DFT results

hybrid DFT (HSE06) predicts that the (110) MgScIrNi surface [F-43m] (d_slab = 4.4 Å) (remark: doubtful) has a work function of 3.5 eV.
LDA+U predicts that rock-salt MgSe [Fm-3m] has a calculated widest gap near the Fermi level of 1.645 eV and a calculated gap between filled and empty levels of 1.645 eV. In experiments on MgSe (zinc blende, F-43m), the band gap is 4.05 eV (300 K).
DFT-PBEsol gives the (10-10) Y3Rh2PdIn3 surface [P-62m] (d_slab = 6.5 Å) a surface energy of 1.4 J/m2.
SOGGA gives a neutral Te vacancy in BaPdTe [P63/mmc] (24-atom cell, from the pure elements) a defect formation energy of 4.1 eV.
DFT-PBEsol predicts that Y2PdAg [Fm-3m] has a Poisson's ratio (Hill average) of 0.345.
DFT (r2SCAN) gives copper replacing cobalt (Cu_Co) in MgLaCoAl2 [P4/mmm] (1-in-8 replacement) a substitution energy of 0.9 eV.
DFT-PBEsol gives neutral nitrogen in an interstitial position (N_i) in Hf6FeGe2 [P31m] (relative to the pure elements, supercell of 27 atoms) a defect formation energy of -2.6 eV.
HISS+SOC gives the (11-20) HgAsP surface [R3m] (d_slab = 5.2 Å) a calculated smallest direct gap of 1.668 eV.
DFT (r2SCAN) gives the (100) surface of ScPd2Cu [I4/mmm] (8.0 Å film) a surface energy of 1.7 J/m2.
rVV10 predicts that a sheet of Sn2S3 [P21/m] (2 layers) has an electron affinity of 5.0 eV. When Sn2S3 (Pnma) is measured, the electron affinity is 3.56 eV (single crystal, 300 K, XPS and IPES).
DFT (r2SCAN) gives Rh6B2Sn3Bi2 [P-62m] a density of states within about 0.4 eV of the Fermi level of 0.407 states/eV per atom.
DFT (r2SCAN) gives P substituting for O in cubic ReO3 [Pm-3m] (1 in 24) a lattice constant a of 3.726 Å, a mean distance from the doped site to its 2 nearest neighbours of 2.087 Å and a change in volume per atom of -1.635 %.
DFT-PBEsol gives Ir substituting for Rh (9-fold site) in ZrRhSn [P-62c] (1 in 12) a density of states within about 0.4 eV of the Fermi level of 0.413 states/eV per atom.
DD-RSH-CAM gives Y5ScN6 [C2/m] a calculated widest gap near the Fermi level of 1.128 eV and a calculated gap between filled and empty levels of 1.128 eV.
r²SCAN+D3(BJ) predicts that neutral antisite sulfur on the selenium sublattice (S_Se) (site 2 of 6) in Sn3GeS2Se6 [P3m1] (36 atoms per supercell) has a mean outward shift of the defect site's first shell of neighbours of -0.030 Å and a largest shift of a host atom of 0.030 Å.
DFT-PBEsol gives a sheet of KOsOBr4 a density of states within about 0.4 eV of the Fermi level of 0.713 states/eV per atom.
HSE12s+SOC gives the (311) tellurium surface [Pm-3m] (d_slab = 10.5 Å) a work function of 5.0 eV. Experiment gives Te (A8, P3121) a work function of 4.76 eV (photoelectric).
DFT-PBEsol gives the neutral calcium vacancy (V_Ca) in CaIn2Bi [P4/mmm] (relative to the pure elements, supercell of 32 atoms) (remark: doubtful) a defect formation energy of 2.1 eV.
DFT (r2SCAN) gives the neutral fluorine vacancy (V_F) (4-fold site) in Rb2NaNbOF5 [I4mm] (30 atoms per supercell) (remark: doubtful: the average over energy may be far from the value at the Fermi level itself, and can even change the other way) a density of states within about 0.4 eV of the Fermi level of 0.302 states/eV per atom.
DFT (LDA) gives BaCaMgMoO6 [F-43m] an energy of formation of -3.1 eV/atom.
DD-r²SCANH gives a neutral As interstitial in Al5As3Se3 [Pm] (33-atom cell) a calculated gap between filled and empty levels of 1.033 eV, a net spin moment of the cell of 1 μB and a largest spin moment on one atom of 0.301 μB.
DFT (r2SCAN) gives the (0001) Fe6Ga surface [R-3m] (d_slab = 17.1 Å) a surface energy of 2.9 J/m2.
HISS predicts that the (110) silver aluminium oxide surface [I-42d] (d_slab = 7.0 Å) has an electron affinity of 3.6 eV.
SCAN+rVV10 gives gold replacing copper (Au_Cu) in AgCuF6 [R-3] (1-in-4 replacement) a calculated widest gap near the Fermi level of 0.274 eV and a calculated gap between filled and empty levels of 0.000 eV.
r²SCAN+SOC predicts that the (001) Ti2Nb2C3 surface [C2/m] (d_slab = 10.5 Å) has a density of states within about 0.2 eV of the Fermi level of 0.594 states/eV per atom.
DFT-PBEsol predicts that IrCo2Ni2Al5 [P4mm] has an energy of formation of -0.7 eV/atom.
MACE-MPA-0 (machine-learned potential) predicts that the neutral cesium vacancy (V_Cs) (site 1 of 2) in Cs2Sn2O3 [R-3m] (relative to the pure elements, supercell of 28 atoms) has a defect formation energy of 1.8 eV.
vdW-DF-C09 predicts that Ni2AuSn [I4/mmm] has a density of states within about 0.4 eV of the Fermi level of 0.581 states/eV per atom.
DFT (r2SCAN) gives the neutral tantalum vacancy (V_Ta) in Ta2WGe3Si3 [C2] (27 atoms per supercell) a density of states within about 0.4 eV of the Fermi level of 0.280 states/eV per atom.
hybrid DFT (HSE06) predicts that the neutral palladium vacancy (V_Pd) (next to 2 Mg, 8 Pd and 2 W) in MgWPd6 [P4/mmm] (relative to the pure elements, supercell of 32 atoms) (remark: doubtful: it includes the strain energy of another functional's geometry) has a defect formation energy of 2.3 eV.
hybrid DFT (HSE06) gives the (11-20) KLuO2 surface [P63/mmc] (d_slab = 5.0 Å) a mean distance to the nearest neighbour of 2.233 Å, a distance between the film's outermost nuclei of 4.644 Å and a shortest distance between two atoms of 2.103 Å.
DFT (r2SCAN) predicts that the neutral scandium vacancy (V_Sc) in SrScAs [P4/nmm] (48 atoms per supercell) has a mean outward shift of the defect site's first shell of neighbours of -0.082 Å and a largest shift of a host atom of 0.298 Å.